According to r²SCAN, Y3Al5 (Cmcm) has an ε_1 at 633 nm of -1.5 and an absorptive part ε_2 of the complex permittivity for 633 nm light of 15.
At the r²SCAN level, Al₂TaHf (P4/mmm) shows a Hf 5d orbital occupancy per atom of 3.3, a centroid of the occupied Hf 5d PDOS (E_F = 0) of -2.20 eV, a Ta 5d orbital occupancy per atom of 4.1, a centroid of the occupied Ta 5d PDOS (E_F = 0) of -2.03 eV, an Al 3p orbital occupancy per atom of 2.2 and a centroid of the occupied Al 3p PDOS (E_F = 0) of -3.28 eV.
At the r2SCAN+U level, NiZn₂K₃F₉ (P-3m1) shows a valence-band separation E_v1 − E_v2 within the VBM spin channel of 0.19 eV.
According to r²SCAN, Hf₃ScN₄ (Pm-3m) has an intraband plasma frequency of 8.02 eV, a square root of the mean-square Fermi velocity of 10.7 ×10⁵ m/s and a bulk resistivity × electron mean free path of 8.31 ×10⁻¹⁶ Ω m².
At the r2SCAN+rVV10 level, C₃₀H₂₆I₂N₆Pd (P-1) shows a shortest H–C distance of 1.08 Å, a shortest N–N bond length of 1.31 Å, a shortest N–C distance of 1.37 Å, a shortest C–C bond length of 1.39 Å, a shortest Pd–C distance of 2.03 Å and a shortest Pd–I distance of 2.63 Å.
According to r²SCAN, AlZnIr₂Y₂ (Ibam) has a ⟨q_Bader⟩(Y) of 1.70 e, a ⟨q_Bader⟩(Ir) of -2.68 e, a ⟨q_Bader⟩(Zn) of 0.14 e and a ⟨q_Bader⟩(Al) of 1.83 e.
According to r2SCAN+rVV10, HgZnSe2 (P-4m2) has a Pugh's ratio B/G of 3.20, a longitudinal wave speed c_L of 3.51 km s⁻¹, a sound velocity v_T (shear mode) of 1.65 km s⁻¹, a Debye-averaged speed of sound of 1.85 km s⁻¹, a Debye temperature of 188 K and a theoretical minimum κ_L of 0.44 W/mK.
At the r²SCAN level, W₂TaSi₆ (C222) shows a Ta 5d contribution to N(E_F) in states per eV per Ta atom of 0.44, a W 5d contribution to N(E_F) in states per eV per W atom of 0.50 and a Si 3p contribution to N(E_F) in states per eV per Si atom of 0.044.
According to r²SCAN, GaIrCa (Imma) has a density of states at the Fermi level of 0.43 per eV per atom.
At the r²SCAN level, Nb2Zn3Ga3 (Pmmm) shows an E_form of -0.3 eV atom⁻¹.
According to r²SCAN, Pd₇La₃Ge₂ (I4/mmm) has an optical reflectivity R at 450 nm of 48 %, an optical reflectivity R at 550 nm of 48 %, an optical reflectivity R at 633 nm of 50 % and an optical reflectivity R at 650 nm of 50 %.
According to r²SCAN, Pd₄MgSr₂Ge₃ (P-4m2) has an imaginary dielectric function ε_2 (interband only) at 0.5 eV of 76, an imaginary dielectric function ε_2 (interband only) at 0.75 eV of 46, an imaginary dielectric function ε_2 (interband only) at 1 eV of 28, an imaginary dielectric function ε_2 (interband only) at 1.25 eV of 19, an imaginary dielectric function ε_2 (interband only) at 1.5 eV of 17 and an imaginary dielectric function ε_2 (interband only) at 2 eV of 9.8.
According to r²SCAN, Au₆Ba₂Ge (P-3m1) has a computed E_gap with SO coupling of 0.00 eV.
According to r²SCAN, Rh₃MgY₂ (P-3m1) has a magnesium electric field gradient (V_zz) of -0.14 ×10²¹ V/m², a (V_xx − V_yy)/V_zz at the Mg site of 0.00, a Mg quadrupolar coupling constant C_Q (absolute value) of 0.687 MHz and a max. NQR freq. (Mg) of 0.206 MHz.
According to r²SCAN, Ga₂Au₂Ni (P2₁/m) has a Ni 3d contribution to N(E_F) in states per eV per Ni atom of 0.54, an Au 5d contribution to N(E_F) in states per eV per Au atom of 0.082, a Ga 4s contribution to N(E_F) in states per eV per Ga atom of 0.079 and a Ga 4p contribution to N(E_F) in states per eV per Ga atom of 0.32.
At the r2SCAN with spin–orbit coupling level, Na4CdTeO6 (C2) shows a valence-band spin splitting of 12 meV and an energy separation of the spin-split conduction bands of 0.00 meV.
At the r²SCAN level, LuGdS₃ (Cmcm) shows an effective density of states in the valence band at 300 K of 1.4e+19 cm^-3, a valence-band separation E_v1 − E_v2 within the VBM spin channel of 0.32 eV and an energy separation between the spin-up and spin-down valence-band maxima of 0.02 eV.
According to r2SCAN+rVV10, Bi₂La₄AsP (P2/m) has a shear modulus of 36.5 GPa, an E of 91.7 GPa, a Poisson's ratio (μ) of 0.26, a mass density of 6.96 g/cm^3, a K of 62.7 GPa and an elastic anisotropy (universal index) of 1.1.
At the r2SCAN+U shifted to the HSE06 gap level, CrMn₂Li₃O₆ (C2/m) shows a RI at 589 nm (20° from the c axis) of 1.98, a real part of the refractive index for E ∥ b at 589 nm of 2.11 and a refractive index at 589 nm in a direction 35° from the a axis of 2.33.
According to r2SCAN+U+rVV10, Fe₂ZnCl₈ (C2/m) has a valence-band separation E_v1 − E_v2 within the VBM spin channel of 0.01 eV.
At the r²SCAN level, In₃Ir₂Ba (Cmcm) shows a shortest Ir–In distance of 2.67 Å and a shortest Ba–In distance of 3.44 Å.
According to r²SCAN, VNbGeC (P-3m1) has an E_form of -0.5 eV atom⁻¹.
At the r²SCAN level, Ni4AgIn (F-43m) shows an average spin moment per Ni atom including induced moments of 0.41 Bohr magnetons.
According to r²SCAN, Sr3LaMg8 (R3m) has an unscreened intraband plasma energy of 3.02 eV, a minimum Drude plasma frequency over polarization directions of 2.89 eV, a lowest plasmon frequency of 9.78 eV, a −Re(ε)/Im(ε) at a wavelength of 633 nm of 1.5, a solar absorptance of an opaque sample of 27 % and a daylight transmittance of a 10 nm film of 47 %.